Crystal, Space group, Case, Functional, Remark, Result, lab value
tetragonal Sn₂ZrBa₃O₉, "P4/mmm, no. 123", under an applied pressure of 3 GPa, r²SCAN, -, directionally averaged hole effective mass (harmonic mean) 1.805 m_e, -
orthorhombic GeH₃Cl, "Cmc2₁, no. 36", -, HSE06+D3, doubtful, directionally averaged hole effective mass (harmonic mean) 1.564 m_e, -
monoclinic Cu₂SiS₃, -, under an applied pressure of 5 GPa, r²SCAN, -, directionally averaged hole effective mass (harmonic mean) 0.699 m_e, -
Li2MgTiS4, I-4, -, r²SCAN, -, directionally averaged hole effective mass (harmonic mean) 1.545 m_e, -
cubic VTlN₂, "Fd3̄m, no. 227", -, LDA, doubtful, directionally averaged hole effective mass (harmonic mean) 0.274 m_e, -
orthorhombic Mg₂PbSe₂Te, "Immm, no. 71", +0.75% [001] uniaxial strain, r²SCAN, -, directionally averaged hole effective mass (harmonic mean) 0.152 m_e; energy difference ΔE with respect to the unstrained lattice 0.390 meV per atom; uniaxial tensile stress (negative in compression) 0.662 GPa, -
monoclinic SnGe₄Te₅, "Cm, no. 8", +1% [100] uniaxial strain, mBJ, -, directionally averaged hole effective mass (harmonic mean) 0.065 m_e, -
CdS, I-4m2, on the lattice of MnS, r2SCAN+SOC, -, directionally averaged hole effective mass (harmonic mean) 0.385 m_e, unstrained CdS (phase not stated): hole mass = 0.8 m_e (weighted average)
YHCl2, P63/mmc, -, rMGGAC, -, directionally averaged hole effective mass (harmonic mean) 1.914 m_e, -
orthorhombic MoTa₂O₈, "Cmm2, no. 35", -, SCAN, -, directionally averaged hole effective mass (harmonic mean) 2.331 m_e, -
monoclinic As₄S₂TeSeCl₄, "Cm, no. 8", -, r2SCAN+D3(BJ), -, directionally averaged hole effective mass (harmonic mean) 1.321 m_e, -
rhombohedral B₅PAs₃Sb, "R3m, no. 160", "(0001) biaxial strain, ε∥ = +1%, ε⊥ = 0", GFN1-xTB (tight binding), -, directionally averaged hole effective mass (harmonic mean) 0.190 m_e, -